Calculated properties

1. Bi3Ga5O12 in Ia-3d: r2SCAN calculated least direct gap with spin-orbit coupling 3.22 eV
2. Sc2Ru3Ga2 in C2/m: r2SCAN mean interband ε2 from 800 to 2500 nm 39
3. Bi4InSe7 in P-3m1: r2SCAN+rVV10 electrons per atom (filled shells, Bi 6s) 2.0, band centre from the Fermi level (filled shells, Bi 6s) -11.23 eV, electrons per atom (filled shells, Bi 6p) 2.4, electrons per atom (filled shells, In 5s) 1.3, band centre from the Fermi level (filled shells, In 5s) -5.02 eV, electrons per atom (filled shells, In 5p) 1.4
4. CsPHSe3 in C2/m: HSE06 calculated least direct gap 2.11 eV, calculated band gap with spin-orbit coupling 2.11 eV
5. Sr2Cu3AgGa4 in P-4m2: r2SCAN field gradient Vzz (Sr) 1.38 ×10²¹ V/m², field gradient's asymmetry (Sr) 0.12, quadrupole coupling size (Sr) 10.2 MHz, highest NQR line (Sr) 1.70 MHz, field gradient Vzz (Ag) 2.43 ×10²¹ V/m², field gradient's asymmetry (Ag) 0.00
6. KLa5V2O13 in C2/m: r2SCAN with spin–orbit coupling valence spin splitting 0.00 meV, valence spin splitting coefficient α 0.00 eV Å, conduction spin splitting 0.00 meV, conduction spin splitting coefficient α 0.00 eV Å
7. Be2Sn2As3P in C2: r2SCAN shifted to the HSE06 gap calculated onset above band gap 0.58 eV, onset of direct absorption at 10 per μm 2.49 eV, direct absorption at 589 nm 2.5 per μm, efficiency of an ideal solar cell 0.5 μm thick by direct absorption 15.7 %
8. HgCo2Cl6 in C2/c: r2SCAN+U+rVV10 energy of formation -0.89 eV/atom
9. VWCr2 in P4/mmm: r2SCAN net moment 0.17 μB/atom
10. K2NaThF8 in Pmmm: r2SCAN shifted to the HSE06 gap refractive index at 589 nm (along a) 1.42, refractive index at 589 nm (along b) 1.55, refractive index at 589 nm (along c) 1.43
11. Ca3GaAs3 in Pnma: r2SCAN elastic constant (C44) 35.1 GPa, elastic constant (C55) 33.6 GPa, elastic constant (C66) 33.1 GPa
12. LaCo2Ga2B in P4/mmm: r2SCAN reflectance (450 nm) 43 %, reflectance (550 nm) 46 %, reflectance (633 nm) 47 %, reflectance (650 nm) 47 %
13. CuGa2 in I4/mcm: r2SCAN quadrupole coupling size (Ga) 13.5 MHz, highest NQR line (Ga) 7.20 MHz
14. La4AlGe in F-43m: r2SCAN field gradient Vzz (Al) 1.27 ×10²¹ V/m², field gradient's asymmetry (Al) 0.00, quadrupole coupling size (Al) 4.52 MHz, highest NQR line (Al) 1.35 MHz, field gradient Vzz (Ge) -6.32 ×10²¹ V/m², field gradient's asymmetry (Ge) 0.00
15. Ti4Rh7Ge6 in Im-3m: r2SCAN mean Bader basin volume (Ti) 10.3 Å³, mean Bader basin volume (Rh) 17.2 Å³, mean Bader basin volume (Ge) 15.3 Å³
16. wurtzite MgTe: r2SCAN+rVV10 shifted to the HSE06 gap onset of direct absorption at 1 per μm 3.40 eV, calculated onset above band gap 0.03 eV, onset of direct absorption at 10 per μm 4.34 eV, direct absorption at 589 nm 0.00 per μm, efficiency of an ideal solar cell 0.5 μm thick by direct absorption 1.6 %